When the initial uptake of tricarbonyl(trimethylenemethane)ruthenium with no inhibitor on bare Ru(0001) versus amorphous Al2O3 with 7.2 F per nm² (P_prec = 10 Pa) is calculated with transition-state theory on rev-vdW-DF2//r²SCAN+rVV10 (no better than guessing on published processes) (remark: this method missed its lab check on sticking probabilities; first steps on ideal surfaces, not a film's selectivity; one patch of a glass that a learned potential made; the slab has a lower form; this approach missed its lab check on selectivity; uptake on Ru(0001) may be too high), the log10 of the uptake rate on Ru(0001) over that on fluorinated Al2O3 (150 °C) is 14.1, the log10 of the uptake rate on Ru(0001) over that on fluorinated Al2O3 (250 °C) is 12.4 and the log10 of the uptake rate on Ru(0001) over that on fluorinated Al2O3 (350 °C) is 11.1.